DFT results

C interstitial at the asymmetric Σ27 (1 -4 1)/(-11 -4 5) grain boundary in fcc Ir (35.4° misorientation) (stability rank 76 (of 148 sites, from the most stable down) by ML interatomic potential, 1.06 solute atoms per nm² of area) was studied in r²SCAN (remark: not checked against measurements; the solute changed the boundary's structure), where its E_seg relative to the most stable site in bulk Ir (negative if bound) equals -0.73 eV.